Crystal	Symmetry	Case	Functional	Remark	Base-10 logarithm of the mass-action constant for pair formation at 100 °C (dilute solution, concentrations per host atom)	Base-10 logarithm of the mass-action constant for pair formation at 400 °C (dilute solution, concentrations per host atom)
Cu	Fm-3m, #225	pair of substitutional cobalt (replacing copper) and interstitial carbon atoms, supercell size: 108 sites	r²SCAN	not checked against measurements; the functionals find different magnetic states; a lower filling of the d orbitals may be missing; only an order of magnitude, with no vibrational entropy	8.3	4.9
Ru	P63/mmc	F-N pair (F off-centre on a vacant Ru site and interstitial N), 96-site supercell	RPBE on rescaled r²SCAN geometries	not checked against measurements; may include binding to the vacancy beside F; the interaction reaches far, so further shells and periodic images may matter; only an order of magnitude, with no vibrational entropy	16.8	9.6